* cubic IrAl (Pm$\bar{3}$m), V_Ir-V_Al divacancy: r2SCAN meta-GGA (remark: this method missed its lab check on diffusion in compounds; a lower path may exist) diffusion energy barrier 2.96 eV, migration energy referenced to the lowest-energy metastable state on the migration path 2.64 eV
* InGaZnO$_{4}$ quenched into the amorphous state at 270 K ps⁻¹, Zn atom (bonded to 4 O; 2.97 Å from the defect) at interstitial H (charge -1; as a hydroxyl; nearest metals Zn at 2.5 Å, Ga at 2.8 Å, In at 2.9 Å, Zn at 3.0 Å and Ga at 3.1 Å): r2SCAN meta-GGA (remark: such values missed their lab check; a learned potential made the glass; metals trap two of the electrons, and in HSE06 such forms are almost never as stable as charge +1; includes a lasting rearrangement of the glass) ⁶⁷Zn quadrupolar coupling constant C_Q 21.9 MHz, quadrupolar asymmetry 0.82